First-principles data

formula, symmetry, system, theory, calculated bandgap energy [eV]
Hf2Ru6C, Fm-3m, -, TPSS, 0.00
Zr3TiO8, Cmmm, "(100) surface, 10.1 Å film", DFT (PBEsol), 2.27
orthorhombic Sc3CP, Cmcm, "(110) surface, 6.6 Å film", HSE03, 0.00
rhombohedral Ti3Mo2, R-3m, "(0001) surface, 9.1 Å film", HSE12s, 0.00